* MoPdGe2 (space group P21, no. 4): DFT (PBEsol) average of the 13 shortest interatomic distances from the Mo site 2.833 angstrom